orthorhombic La3BiSe6 (Pnnm, orthorhombic) by r2SCAN+rVV10 → E_b (hydrogenic donor) 21.4 meV, donor Bohr radius 12.4 Å, total (electronic + ionic) dielectric constant ε_0 for screening of a point charge 27.1
tetragonal RbAlTe2 (I4/mcm, tetragonal) by r2SCAN+rVV10 → E_b (hydrogenic donor) 92.6 meV, donor Bohr radius 10.1 Å, total (electronic + ionic) dielectric constant ε_0 for screening of a point charge 7.9
CaAl2Si2-type BaMg2As2 (P-3m1) by r²SCAN → E_b (hydrogenic donor) 40.3 meV, donor Bohr radius 11.8 Å, total (electronic + ionic) dielectric constant ε_0 for screening of a point charge 14.5
tetragonal Cu2GaAlTe4 (I-4, tetragonal) by r2SCAN+rVV10 → E_b (hydrogenic donor) 25.0 meV, donor Bohr radius 24.7 Å, total (electronic + ionic) dielectric constant ε_0 for screening of a point charge 11.6
tetragonal MgZnSe2 (I-42d, tetragonal) by r²SCAN → E_b (hydrogenic donor) 41.7 meV, donor Bohr radius 21.7 Å, total (electronic + ionic) dielectric constant ε_0 for screening of a point charge 8.0
orthorhombic Tl2SeS (Fmmm, orthorhombic) by r2SCAN+rVV10 → E_b (hydrogenic donor) 3.8 meV, donor Bohr radius 56.3 Å, total (electronic + ionic) dielectric constant ε_0 for screening of a point charge 34.7
Li5AlSi2O8 (C2) by r²SCAN → E_b (hydrogenic donor) 242.6 meV, donor Bohr radius 4.7 Å, total (electronic + ionic) dielectric constant ε_0 for screening of a point charge 6.9
cubic HgZn3Se4 (P-43m, cubic) by LDA → E_b (hydrogenic donor) 4.2 meV, donor Bohr radius 130.6 Å, total (electronic + ionic) dielectric constant ε_0 for screening of a point charge 13.0
Sr14Sn3As12 (R3) by r2SCAN+rVV10 → E_b (hydrogenic donor) 50.7 meV, donor Bohr radius 7.3 Å, total (electronic + ionic) dielectric constant ε_0 for screening of a point charge 19.9
monoclinic Zn3TeSe2 (Cc, monoclinic) by r2SCAN+rVV10 → E_b (hydrogenic donor) 17.7 meV, donor Bohr radius 41.3 Å, total (electronic + ionic) dielectric constant ε_0 for screening of a point charge 9.8
orthorhombic CuAlSeS (I212121, orthorhombic) by r²SCAN → E_b (hydrogenic donor) 47.4 meV, donor Bohr radius 18.1 Å, total (electronic + ionic) dielectric constant ε_0 for screening of a point charge 8.4
cubic CdZn3Se4 (P-43m, cubic) by r2SCAN+rVV10 → E_b (hydrogenic donor) 18.4 meV, donor Bohr radius 40.9 Å, total (electronic + ionic) dielectric constant ε_0 for screening of a point charge 9.6